Simulation summary

hafnium diboride in P6/mmm, dissolved Re, chemical potentials bounded by the elemental phases or spontaneous vacancy formation, competing compounds not considered by PBEsol on r²SCAN geometries (remark: the same calculation in r2SCAN missed its lab check; may not be converged with the cell's size; this route is in doubt) -> equilibrium activation energy of diffusion by Hf vacancies, from its most stable site (Hf-rich) 10.63 eV, equilibrium activation energy of diffusion by Hf vacancies, from its most stable site (B-rich) 7.40 eV
amorphous HfO₂ with a surface OH density of 6.7 nm⁻², O atom (in C4H10O3P; bonded to P, and to Hf of the surface) of reacted BuPO3H2 (split into C4H10O3P (on Hf) and H (on O)), adsorption density 0.42 nm⁻² by r²SCAN on r²SCAN+rVV10 geometries (remark: one small patch, and a learned potential made the glass; other products may be lower) -> Bader charge of O (ground state) -1.48 e, Bader charge of O (with the core hole, counting its charge) -0.84 e, adsorbate's gain of Bader electrons with the core hole (which overstates the charge transfer) 0.21
4H-carborundum, As–Mg defect pair (AsSi–MgSi), 4H polytype, charge -1, on the Si site with 4 C at 1.88 to 1.89 Å, atom: Mg with 4 C at 2.07 to 2.09 Å, part of the defect by HSE06 ΔSCF on r²SCAN geometries (remark: such values missed their lab check, which had only other elements; the frozen core may make Mg's shifts 10 to 20% too large) -> core-level Mg 2p binding-energy shift (relative to Mg on Si's site at charge -2) 0.42 eV
diamond cubic elemental silicon, B–Ni defect pair (B_{Si}–Niᵢ), charge 0, spin 1/2, about Cs symmetry, nucleus: Si with 4 Si at 2.35 to 2.38 Å, 4.4 Å from the atom with the most spin, mean of 2 alike by DD-PBE0 on HSE06 geometries (remark: another electronic state than HSE06's; the isotropic part lacks core polarization) -> isotropic ²⁹Si hyperfine coupling a 1.66 MHz, axial ²⁹Si hyperfine coupling b (A∥ = a + 2b) 0.19 MHz
the gas-phase abstraction Pt(MeCp)(CH3)3 + Br → Pt(cyclo[C(CH2)CHCHCHCH])(CH3)3 + HBr by PBE0-D3(BJ)//ωB97X-D3(BJ) (remark: the same calculation in ωB97M-V missed its lab check on activation energies; the saddle lies below the separated products) -> activation enthalpy at 298 K (from separated reactants, doublet path) -14.8 kJ/mol
amorphous indium gallium oxide with an atomic In:Ga ratio of 1:5, Ga atom (with a share of the trapped electrons; neighbours O at 1.89, 1.91 and 1.92 Å; nearest metal Ga at 2.44 Å; 4.76 Å from the defect) at interstitial H (charge -1; as a hydroxyl; nearest metals Ga at 2.2 Å, In at 2.6 Å, Ga at 2.8 Å, Ga at 2.8 Å and Ga at 3.1 Å) by DFT (r2SCAN) (remark: a learned potential made the glass; metals trap two of the electrons, and in HSE06 such forms are almost never as stable as charge +1; includes a lasting rearrangement of the glass) -> gain of s electrons in the atom's sphere (relative to the same atom without the defect) 0.09
dissociation of adsorbed CH₃CNCH₂ into adsorbed CH₃CNCH and H on the Co/Si-terminated CoSi₂(110) surface by optB88-vdW//rev-vdW-DF2 (remark: the same calculation in rev-vdW-DF2 missed its lab check) -> activation barrier from the adsorbed reactant 1.00 eV
atomic C adsorbed on Al-terminated NiAl(100) by optB88-vdW//rev-vdW-DF2 (remark: the same calculation in rev-vdW-DF2 missed its lab check) -> formation energy (against CH4(g) and H2(g)) 0.96 eV
amorphous gallium zinc oxide with an atomic Ga:Zn ratio of 5:1, Ga atom (bonded to 5 O; to 4 O without the defect; 2.60 Å from the defect) at interstitial H (charge -1; as a hydroxyl; nearest metals Ga at 2.4 Å, Ga at 2.5 Å, Ga at 2.6 Å, Ga at 2.6 Å and Ga at 2.9 Å) by DFT (r2SCAN) (remark: not checked against measurements; a learned potential made the glass; metals trap two of the electrons; includes a lasting rearrangement of the glass; without the cell's charged background, about 0.2 eV higher per unit of positive charge; with the core hole its sign may differ) -> initial-state Ga 1s binding-energy shift (relative to its element's mean in the defect-free film) 0.41 eV, initial-state Ga 1s binding-energy shift (relative to the same atom without the defect) 0.30 eV
O atom in an interstitial position near the boundary between orthorhombic HfO₂(100) and amorphous SiO₂, on the a-SiO₂ side, 1.2 Å from interface 1, bonds: 2 O at charge +2, 1 Hf and 1 Si at charge -2 by hybrid DFT (HSE06) (remark: one site in one model; not converged with the cell's size; this method missed its lab check) -> effective correlation energy U (charge -1) -0.49 eV
alpha-aluminum(III) oxide, Hf–Zn defect pair (HfAl–ZnAl), charge +1, spin 1/2, about C1 symmetry, nucleus: O with 3 Al at 1.82 to 1.94 Å and 1 Zn at 1.92 Å, 3.09 Å from the atom with the most spin by PBEsol on HSE06 geometries (remark: HSE06, which gave the structure, may spread the hole too far) -> isotropic ¹⁷O hyperfine coupling a -3.45 MHz, axial ¹⁷O hyperfine coupling b (A∥ = a + 2b) -10.2 MHz, quadrupole coupling eQVzz/h of ¹⁷O 2.54 MHz, net spin on the atom (in its Voronoi cell) 0.062 electrons
m-zirconium(IV) oxide, Ge–O defect pair (Ge_{Zr}–Oᵢ), charge +1, spin 1/2, about C1 symmetry, nucleus: Zr with 8 O at 2.05 to 2.84 Å, 2.84 Å from the atom with the most spin by hybrid DFT (HSE06) (remark: the isotropic part lacks core polarization) -> axial ⁹¹Zr hyperfine coupling b (A∥ = a + 2b) 0.19 MHz